Computed values

According to r2SCAN+rVV10, a film of cubic LuPd (100) on cubic NaCl (100), coincidence cell 2 (remark: this method failed a lab check: work of separation) has a work of separation of 0.470 J m⁻². According to r2SCAN+rVV10, P63mc PbI2(0001) [4H polytype] on R-3m KBiS2(10-14) has a work of separation of 0.223 J m⁻², a shortest nearest-neighbor distance across the interface of 3.50 Å and an interface dipole of 0.0267 eV. At the r2SCAN+rVV10 level, a film of cubic HfO2 (110) on ferroelectric orthorhombic ZrO2 (110) shows a work of separation of 3.97 J m⁻², a shortest nearest-neighbor distance across the interface of 2.11 Å and an interface dipole of -0.0367 eV. At the r2SCAN+rVV10 level, P4/nmm LaOBr(001) on P21/m TiS3(001) shows a work of separation of 0.224 J m⁻², a shortest nearest-neighbor distance across the interface of 3.43 Å and an interface dipole of 0.0143 eV. According to r2SCAN+rVV10, a film of fluorite CaF2 (111) on trigonal ZrSe2 (0001) has a work of separation of 0.293 J m⁻², a shortest nearest-neighbor distance across the interface of 3.37 Å and an interface dipole of 0.401 eV. According to r2SCAN+rVV10, a film of cubic NaCl (100) on tetragonal SrS2 (112), coincidence cell 3 has a work of separation of 0.398 J m⁻², a shortest nearest-neighbor distance across the interface of 2.86 Å and an interface dipole of -0.430 eV. At the r2SCAN+rVV10 level, a film of monoclinic ZrS3 (001) on Ruddlesden-Popper Ba2ZrS4 (001) shows a work of separation of 0.334 J m⁻², a shortest nearest-neighbor distance across the interface of 3.48 Å and an interface dipole of 0.345 eV. At the r2SCAN+rVV10 level, a film of cubic Li2S (111) on rock-salt LiF (100) shows a work of separation of 0.338 J m⁻², a shortest nearest-neighbor distance across the interface of 2.00 Å and an interface dipole of 0.336 eV. At the r2SCAN+rVV10 level, a two-layer MnPSe3 slab (remark: this method failed a lab check: work of separation) shows a work of separation of 0.256 J m⁻². According to r2SCAN+rVV10, P63mc PbI2(0001) [4H polytype] on P63/mmc InSe(0001), fit 2 has a work of separation of 0.171 J m⁻², a shortest nearest-neighbor distance across the interface of 3.69 Å and an interface dipole of -0.0621 eV. According to r2SCAN+rVV10, a film of cubic CaO (100) on orthorhombic RuGa2 (001) has a work of separation of 0.794 J m⁻², a shortest nearest-neighbor distance across the interface of 2.19 Å and an interface dipole of -2.31 eV. At the r2SCAN+rVV10 level, Pm-3m TbHg(100) on P42/mnm SnO2(100) (remark: this method failed a lab check: work of separation) shows a work of separation of 5.14 J m⁻².